Calculated properties

1. Si(100)-(2×1):Cl with Cl–Si–Si–Cl dimers, Cl atom (bonded to Si of the surface) of reacted ClF3 (split into Cl (on Si) and 3 × F (on Si)), adsorption density 0.85 nm⁻²: r2SCAN+rVV10 (remark: other products may be lower) length of the Cl-Si bond to the substrate 2.09 Å, z coordinate relative to the highest non-hydrogen atom of the slab without adsorbate -1.5 Å